Simulation summary

Calculations on CdMgSSe (#160) with PBE yield an electron band mass of 0.17 m_0.